r2SCAN predicts that Pb substituting for Si in SnSiC2 (space group R3m) (1 in 7) (remark: doubtful: it includes the strain energy of another functional's geometry) has a substitutional energy of 2.7 eV.

SevenNet-l3i5 (machine-learned potential) predicts that the O<sub>N</sub> defect (site 3 of 3) in Sc<sub>5</sub>InN<sub>6</sub> (space group P-3m1) (site fraction 1/18) has a substitutional energy of -2.9 eV.

PET-OMat-S (machine-learned potential) gives the In<sub>Si</sub> defect in ordered Ge<sub>0.75</sub>Si<sub>0.25</sub> (space group P-4m2) (site fraction 1/16) a substitutional energy of 0.6 eV.

PET-MAD-S 1.6+D3(BJ) (machine-learned potential) predicts that Mo substituting for Nb (site 2 of 4) in TaNb3Sb4 (space group Cm) (1 in 12) has a substitutional energy of 1.0 eV.